crystal	symmetry	case	functional	remark	result
ordered Ga0.25Al0.75P	P-43m, no. 215	Re on the Ga site, an ordered alloy, with the pure elements as reservoirs	r2SCAN with HSE06 band edges	not checked against measurements	formation energy with Fermi level in mid gap 3.09 eV; most stable charge with Fermi level in mid gap 0.00 e
atomic N adsorbed on Ir(111) precovered with 1.9 hfac per nm²	-	1.61 nm² cell, hfac: hexafluoroacetylacetonate	rev-vdW-DF2	-	net Bader charge on the adsorbate -0.73 e; work function change on adsorption 0.02 eV; highest harmonic wavenumber of the adsorbate 539 cm-1
low-cristobalite SiO2(101) surface with 4.9 F per 100 Å²	-	etch step (*O)SiF3 + ClF3(g) → *OClF2 + SiF4(g) (ClF3 breaking the last Si-O back bond; once the site has reacted with 2 HF), 1.63 nm² cell	r2SCAN+rVV10	not checked against measurements; other bonds change too	reaction energy (from the separated reactants to the separated products) -0.15 eV; reaction energy (from the separated reactants to the adsorbed products, before desorption) -0.47 eV
SiMe4 adsorbed on bare monoclinic HfO2(001)	-	coverage 0.95 per nm², intact	HSE06-D3//r2SCAN+rVV10	not checked against measurements; the surface is metastable, as it has a lower form	adsorption energy (negative if bound) -0.77 eV
bare Mo2N(001) in its β phase	-	ordered monolayer of the carboxylic acid C5H10O2 (R-COOH → RCOO* + ½ H2, R = butyl), 5.54 molecules per nm², 1 per cell	BEEF-vdW on rev-vdW-DF2 geometries	not checked against measurements; r2SCAN+rVV10's magnetism here may be an artefact; the uncoated surface has a lower, rebuilt form	reaction energy per molecule (from the uncoated surface and the gas, negative if favourable) -2.26 eV
the reaction Al(CH3)2Cl* → Al(CH3)2* + Cl* on Al/Ir-terminated IrAl(110) precovered with 9.8 F per nm²	-	1.02 nm² cell	harmonic transition-state theory on RPBE//rev-vdW-DF2	the layer has a lower arrangement that the search missed; the saddle has no imaginary mode on a rigid slab; the surface itself rearranges; the layer rearranges into a higher form than its reference, and a lower one may exist; the search may have missed a lower arrangement of the layer; may include a further rebuilding of the surface; may be too fast, as any rise to the separated fragments isn't counted	log10 of the reaction probability per collision from the gas (300 °C, if the layer doesn't block it) -0.3
Ta migration along the hcp Ru (11-23)[1-100] symmetric tilt GB	-	-	PBEsol	the same calculation in r2SCAN missed its lab check	segregation energy from its most stable site in bulk Ru (negative if bound) -0.92 eV
silicon-I	-	defect pair of a Fe interstitial and substitutional Ge, net spin 3 μB at charge +1 and 2 μB at charge 0	HISS	the pair isn't bound at some charges; such values missed their lab check	relaxation energy (charge +1, from the geometry of charge 0) 0.12 eV; Huang Rhys factor (charge +1, from the geometry of charge 0) 4.2; effective phonon energy (charge +1, along the +1/0 configuration coordinate) 29 meV; relaxation energy (charge 0, from the geometry of charge +1) 0.12 eV; Huang Rhys factor (charge 0, from the geometry of charge +1) 4.0; effective phonon energy (charge 0, along the +1/0 configuration coordinate) 30 meV
rutile tin dioxide	P42/mnm, no. 136	S on the O site, net spin 0 μB at charge +2 and 1 μB at charge +1, in a metastable form at charge +2	r2SCAN	one charge is never the lowest (negative U); this method missed its lab check	transition level above valence band (+2/+1) 0.03 eV; transition level below conduction band (+2/+1) 1.75 eV
β-Si3N4(0001) with 6.0 F and 6.0 NH per nm²	-	etch step (*N)SiF3 + Cl(g) → *N• + SiClF3(g) (Cl• breaking the last Si-N back bond, from the Si side; once the site has reacted with 2 HF), 1.50 nm² cell	HSE06-D3(BJ)//r2SCAN+rVV10	this method missed its lab check on barriers; semilocal DFT tends to lower or remove radicals' barriers; without the halogen atom's spin-orbit coupling	transition-state energy (relative to the separated reactants) 0.29 eV
Au atom occupying an Ta site in amorphous Ir45Ta55	-	mean over sites	r2SCAN	this method missed its lab check; a learned potential made the glass; only 1 site gave a value; sites were chosen for an easy hop of the host's atom	activation energy of the vacancy hop relative to Ta's own (barrier difference less binding) -0.63 eV
ordered Hf0.5Zr0.5O2	Pc, no. 7	defect pair of Ta on the Hf site and Ga on the Hf site, an ordered alloy, in its lowest form at each charge	r2SCAN	the supercell may bias an open shell's anisotropy; not checked against measurements	lowest principal value of the elastic dipole (positive if it expands the crystal) (charge -1, Fermi level at the valence band top) -4.8 eV; middle principal value of the elastic dipole (positive if it expands the crystal) (charge -1, Fermi level at the valence band top) -4.0 eV; highest principal value of the elastic dipole (positive if it expands the crystal) (charge -1, Fermi level at the valence band top) 2.7 eV
monoclinic zirconia	P21/c, no. 14	defect pair of Y on the Zr site and Mg on the Zr site, in its lowest form at each charge	HSE06	the pair may not be bound; not checked against measurements	change in formation energy at a hydrostatic volume change of -1.5% (charge -3, Fermi level at the valence band top) 175 meV; change in formation energy at a hydrostatic volume change of +1.5% (charge -3, Fermi level at the valence band top) -135 meV; change in formation energy at -2% biaxial strain in the (001) plane (charge -3, Fermi level at the valence band top) 550 meV; change in formation energy at +2% biaxial strain in the (001) plane (charge -3, Fermi level at the valence band top) -422 meV; change in formation energy at -1% strain under uniaxial stress along [100] (charge -3, Fermi level at the valence band top) 157 meV; change in formation energy at +1% strain under uniaxial stress along [100] (charge -3, Fermi level at the valence band top) -154 meV
amorphous In-Ga-Zn oxide (In:Ga:Zn = 1:1:4)	-	In atom (with a share of the trapped electrons; neighbours O at 2.16, 2.20, 2.29, 2.40 and 2.55 Å; nearest metal Zn at 2.65 Å; 5.23 Å from the defect) at interstitial H (charge -1; as a hydroxyl; nearest metals Ga at 2.4 Å, Ga at 2.6 Å, Ga at 2.6 Å, Zn at 2.7 Å and Zn at 2.8 Å)	HSE06 ΔSCF on r2SCAN geometries	not checked against measurements; a learned potential made the glass; it may ionize in a larger cell; metals trap two of the electrons, and in HSE06 such forms are almost never as stable as charge +1; includes a lasting rearrangement of the glass; without the cell's charged background, about 0.2 eV higher per unit of positive charge	core-level In 3d binding-energy shift (relative to its element's mean in the defect-free film) -0.88 eV
BH3 on Cl-precovered Rh(211) (5.6 Cl/nm²)	-	1.07 nm² cell	RPBE//rev-vdW-DF2	the same calculation in rev-vdW-DF2 missed its lab check on clean surfaces	adsorption energy (negative if bound) -0.91 eV; change in adsorption energy from the clean surface (positive if weaker) 1.25 eV
sapphire (alumina)	-	defect pair of Y on the Al site and La on the Al site, charge -1, spin 1/2, about C1 symmetry, nucleus: La with 9 O at 2.18 to 3.06 Å, part of the defect, 3.37 Å from the atom with the most spin	r2SCAN on HSE06 geometries	hardly checked against measurements for such a metal; the isotropic part lacks core polarization	isotropic ¹³⁹La hyperfine coupling a 186 MHz; axial ¹³⁹La hyperfine coupling b (A∥ = a + 2b) 7.59 MHz
4H-silicon carbide	-	defect pair of S on the C site and antisite C on the Si sublattice, in its lowest form at each charge	HSE06	not checked against measurements	change in formation energy at a hydrostatic volume change of -1.5% (charge +1, Fermi level at the valence band top) 33 meV; change in formation energy at a hydrostatic volume change of +1.5% (charge +1, Fermi level at the valence band top) -36 meV; change in formation energy at -2% biaxial strain in the (001) plane (charge +1, Fermi level at the valence band top) 261 meV; change in formation energy at +2% biaxial strain in the (001) plane (charge +1, Fermi level at the valence band top) -131 meV; change in formation energy at -1% strain under uniaxial stress along [100] in the most favourable orientation (charge +1, Fermi level at the valence band top) 18 meV; change in formation energy at +1% strain under uniaxial stress along [100] in the most favourable orientation (charge +1, Fermi level at the valence band top) -52 meV
ceria	Fm-3m, no. 225	fluorite-type structure, in shear on (001) along [100], other stresses relaxed	r2SCAN	not checked against measurements; approximate; only a few wavevectors were tested	true stress at the first instability (by a soft phonon) 12.9 GPa; engineering shear strain at the first instability 24.5 %
adsorbate-free Cu(111)	-	O atom (bonded to C and Si, and to Cu of the surface) of intact adsorbed Si(OEt)4, coverage 0.67 per nm²	r2SCAN ΔSCF on r2SCAN+rVV10 geometries	not checked against measurements	core-level O 1s binding-energy shift (relative to O bonded to C and Si in gaseous Si(OEt)4, after adding the adsorbate-free surface's work function) -0.01 eV; initial-state part of the O 1s shift (relative to O bonded to C and Si in gaseous Si(OEt)4, after adding the adsorbate-free surface's work function) 2.11 eV; final-state (screening) part of the O 1s shift (relative to O bonded to C and Si in gaseous Si(OEt)4, after adding the adsorbate-free surface's work function) -2.12 eV
amorphous gallium-zinc oxide (1:2 Ga:Zn)	-	O atom (bonded to 4 Zn; 2.66 Å from the defect) at interstitial H (charge -1; as H on metal; nearest metals Zn at 1.6 Å, Zn at 1.7 Å, Zn at 2.3 Å, Zn at 2.5 Å and Ga at 2.9 Å)	HSE06 on r2SCAN geometries	such values missed their lab check; a learned potential made the glass; usually not the lowest form at this charge	quadrupole coupling C_Q of ¹⁷O 3.31 MHz
ZrSiO4	I41/amd	vacancy of O next to interstitial H, charge -2, spin 1/2, about C1 symmetry, nucleus: Zr with 1 H at 2.02 Å and 7 O at 2.11 to 2.33 Å, 3.15 Å from the atom with the most spin	PBEsol on HSE06 geometries	hardly checked against measurements for such a metal; the orbital term is left out, and may be large; the isotropic part lacks core polarization	axial ⁹¹Zr hyperfine coupling b (A∥ = a + 2b) -10.3 MHz
Cu2Al3	P-3m1, no. 164	randomly placed Cu atoms on Al sites, 6.0 per 100 lattice sites, or 10% of the Al sites	PBEsol	-	root-mean-square displacement of the atoms from their lattice sites 0.10 Å; largest principal strain against the perfect crystal at equal volume (in any cell, uncertain by up to 2 points) 0.7 %
Al(N(CH3)2)2(Me-amd) adsorbed on Al/Cu-terminated θ-CuAl2(101)	-	Me-amd: N,N'-dimethylacetamidinate	optB88-vdW//rev-vdW-DF2	the same calculation in rev-vdW-DF2 missed its lab check on binding energies	harmonic free energy of adsorption at 10 Pa (200 °C) -0.50 eV; harmonic free energy of adsorption at 10 Pa (300 °C) -0.13 eV; harmonic free energy of adsorption at 10 Pa (400 °C) 0.24 eV
clean (110) surface of molybdenum	-	one impact of a neutral 50 eV Ar atom, incident along the normal, aimed at a point 0.1 Å from the highest Mo atom, on a line that passes 0.10 Å from Mo at the top and 1.47 Å from Mo 2.1 Å below the top, slab at 0 K	RPBE on r2SCAN geometries	not checked against measurements; not converged with the k-mesh; one trajectory, not a mean	lasting energy change (of the relaxed slab and whatever left it, at rest, over the untouched slab and the free projectile) 2.80 eV
bare Pt(111) substrate	-	ordered monolayer of the amine C6H7N (R-NH2 → RNH2*, R = phenyl), 4.28 molecules per nm², 2 per cell	optB88-vdW on rev-vdW-DF2 geometries	this kind of calculation missed its lab check; such changes were mostly too negative; noisy by about 0.05 eV; not every molecule is bonded to the surface	change in work function on coating -2.01 eV
gas-phase proton-transfer reaction Ta(CH3)3(NH2)Cl + NH3 → Ta(CH3)3(NH2)2 + HCl	-	-	ωB97X-D3(BJ)	-	Ta-Cl distance (reacting bond in the first reactant) 2.36 Å; Ta-Cl Mayer bond order (reacting bond in the first reactant) 1.04; Hirshfeld charge on the Ta in the first reactant 0.71 e; H-N distance (reacting bond in the second reactant) 1.01 Å; H-N Mayer bond order (reacting bond in the second reactant) 1.00
initially clean W(110) surface with Cl at a coverage of 7.1 × 10¹⁴ cm⁻²	-	recoil ejection of WCl from the surface, kick along the outward normal to the group WCl as a whole with ligands that it shared with its neighbours, which has 10 W-W, 1 W-Cl and 2 Cl-W bonds to the surface and whose W lies 1.93 Å below the highest atom, 0.85 nm² cell at 0 K, one trajectory after a recoil of 12.68 eV	r2SCAN molecular dynamics	-	kinetic energy of the WCl along the normal (at 16.15 fs) 11.25 eV; kinetic energy of the WCl along the normal (at 33.79 fs) 8.59 eV; kinetic energy of the WCl along the normal (at 53.72 fs) 6.47 eV; kinetic energy of the WCl along the normal (at 76.16 fs) 4.84 eV; kinetic energy of the WCl along the normal (at 101.92 fs) 3.29 eV; kinetic energy of the WCl along the normal (at 136.14 fs) 1.91 eV
amorphous indium-gallium oxide (1:2 In:Ga)	-	Ga atom (bonded to 5 O; 3.69 Å from the defect) at interstitial H (charge +1; as a hydroxyl; nearest metals Ga at 2.5 Å, Ga at 2.7 Å, Ga at 2.7 Å, In at 2.7 Å and Ga at 3.3 Å)	r2SCAN	not checked against measurements; a learned potential made the glass; without the cell's charged background, about 0.2 eV higher per unit of positive charge; with the core hole its sign may differ	initial-state Ga 1s binding-energy shift (relative to its element's mean in the defect-free film) 0.09 eV; initial-state Ga 1s binding-energy shift (relative to the same atom without the defect) 0.13 eV
rutile TiO2	P42/mnm	Mg on Ti's site next to a vacancy of O, charge -1, spin 1/2, about C1 symmetry, nucleus: Ti with 6 O at 1.92 to 2.00 Å, 3.58 Å from the atom with the most spin, mean of 2 alike	DD-PBE0 on HSE06 geometries	-	net spin on the atom (in its Voronoi cell) 0.021 electrons
Ga_i near the amorphous SiO2/amorphous InGaZnO4 interface, model 2	-	2.3 Å into the amorphous SiO2 from interface 2, bonded to 4 O at charge +3, bonded to 1 O at charge +1	TASK	one site in one model; not converged with the cell's size; its depth differs with its charge; the same calculation in HSE06 missed its lab check	transition level above valence band of amorphous InGaZnO4 (+3/+1) 1.52 eV
the aqueous cleavage of the Si-O bond of SiF3-OSi(OH)3 (a cluster model of SiO2) by HF	-	no further explicit waters, etchant at 1 mol/L, associative path	PBE0-D3(BJ)/SMD//B3LYP-D4	this method missed its lab check; the change with temperature is unreliable	log10 of the Eyring rate per bond in s⁻¹ (80 °C, 1 mol/L of etchant) -3.0
non-crystalline InGaZnO4 formed by cooling at 3 kelvin per picosecond	-	O atom (bonded to 3 In and 1 Ga at 2.04 to 2.36 Å), defect-free, quenched sample 6	HSE06 on r2SCAN geometries	such values missed their lab check; a learned potential made the glass	quadrupole coupling C_Q of ¹⁷O 1.42 MHz